1. Sc2Hf4Ta2C7 [R-3m, rhombohedral]: DFT (r2SCAN) magnetic moment per atom 0.00 Bohr magnetons per atom
2. niobium monotelluride (NbTe) [P-6m2, hexagonal]: r2SCAN+rVV10 magnetic moment per atom 0.00 Bohr magnetons per atom
3. Bi2ThO4I2 [I4/mmm, tetragonal]: r2SCAN+rVV10 magnetic moment per atom 0.00 Bohr magnetons per atom
4. InSnI4 [Pm, monoclinic]: DFT (r2SCAN) magnetic moment per atom 0.00 Bohr magnetons per atom
5. CaAg2GeSe4 [I-42m, tetragonal]: DFT (r2SCAN) magnetic moment per atom 0.00 Bohr magnetons per atom
6. RbNaCu2Te2 [P-3m1]: DFT (r2SCAN) magnetic moment per atom 0.00 Bohr magnetons per atom
7. Mg3W4Se4S4Cl6 [P3, trigonal]: r2SCAN+rVV10 magnetic moment per atom 0.00 Bohr magnetons per atom
8. K2Sc8S9 [P63/mmc, hexagonal]: r2SCAN+rVV10 magnetic moment per atom 0.00 Bohr magnetons per atom